Within PBEsol, monoclinic CsY<sub>5</sub>S<sub>8</sub> in C2/m is found to have a heat of formation of -2.09 eV atom⁻¹.
hexagonal SiW<sub>2</sub>AlC<sub>2</sub> in P6<sub>3</sub>/mmc was studied in HSE06 (remark: doubtful: it includes the strain energy of another functional's geometry), where its heat of formation equals 0.22 eV atom⁻¹.
Within r²SCAN+D3(BJ), trigonal ordered WTaS<sub>2.5</sub>Te<sub>1.5</sub> in P3m1 is found to have a heat of formation of -0.70 eV atom⁻¹.
Within PBEsol, Sr3Ca3Si10 in C2 is found to have a heat of formation of -0.42 eV atom⁻¹.
Sc2AgLi in Cmcm was studied in r2SCAN, where its heat of formation equals -0.08 eV atom⁻¹.
Within PBEsol, orthorhombic BaFe<sub>2</sub>Ga<sub>5</sub> in Immm is found to have a heat of formation of -0.22 eV atom⁻¹.
orthorhombic Ge<sub>3</sub>N in Cmmm was studied in r²SCAN+rVV10, where its heat of formation equals 0.54 eV atom⁻¹.
Within r2SCAN, Mg3P2O8 in Cmce is found to have a heat of formation of -2.86 eV atom⁻¹. Measurements on Mg3P2O8 (farringtonite, P21/c) find a formation enthalpy of -3780.7 kJ/mol (298 K).
Within PBEsol, monoclinic Hf<sub>5</sub>VC<sub>6</sub> in C2/m is found to have a heat of formation of -0.87 eV atom⁻¹.
Within SOGGA, orthorhombic ordered Ti<sub>1.5</sub>Hf<sub>1.5</sub>V in Immm (remark: doubtful: it includes the strain energy of another functional's geometry) is found to have a heat of formation of 0.17 eV atom⁻¹.
Within r2SCAN, Ag2ZnGeSe3Te in Ama2 is found to have a heat of formation of -0.27 eV atom⁻¹.
tetragonal TiTaGe in I4/mmm was studied in r²SCAN-L (remark: doubtful: it includes the strain energy of another functional's geometry), where its heat of formation equals -0.44 eV atom⁻¹.
double perovskite Ba<sub>2</sub>LuBiO<sub>6</sub> was studied in HSE06, where its heat of formation equals -2.51 eV atom⁻¹.
cubic InZrCu<sub>4</sub> in F-43m was studied in PBEsol, where its heat of formation equals -0.16 eV atom⁻¹.
monoclinic Co<sub>2</sub>Pt<sub>3</sub>Ni<sub>3</sub> in Pm was studied in PET-OMat-S (machine-learned potential), where its heat of formation equals -0.08 eV atom⁻¹.
Within r²SCAN+rVV10, Hg2SnSTeSe in Cmcm (remark: doubtful: it includes the strain energy of another functional's geometry) is found to have a heat of formation of -0.22 eV atom⁻¹.
phi-AgIn<sub>2</sub> was studied in HSE06, where its heat of formation equals -0.05 eV atom⁻¹.
triclinic C<sub>26</sub>H<sub>26</sub>Cl<sub>2</sub>N<sub>2</sub>S<sub>3</sub> in P-1 was studied in r²SCAN+D3(BJ) (remark: doubtful: it includes the strain energy of another functional's geometry), where its heat of formation equals -0.07 eV atom⁻¹.
Within PBEsol, tetragonal Co<sub>5</sub>Ru<sub>4</sub> in I4/mmm is found to have a heat of formation of 0.14 eV atom⁻¹.
trigonal HfV<sub>3</sub>S<sub>5</sub>Te<sub>3</sub> in P3m1 was studied in rev-vdW-DF2, where its heat of formation equals -0.81 eV atom⁻¹.
Within MACE-MPA-0 (machine-learned potential), trigonal Ba<sub>3</sub>La<sub>6</sub>Fe<sub>2</sub>Co in P-31m is found to have a heat of formation of 0.07 eV atom⁻¹.
rhombohedral Ba<sub>2</sub>CoAl in R3m was studied in PET-OMat-S (machine-learned potential), where its heat of formation equals 0.01 eV atom⁻¹.
tetragonal CoRhNi<sub>4</sub>Zn<sub>2</sub>C<sub>2</sub> in I4/mmm was studied in r2SCAN, where its heat of formation equals -0.05 eV atom⁻¹.
Within PBEsol, SrCuFe2F8 in Cmmm is found to have a heat of formation of -2.30 eV atom⁻¹.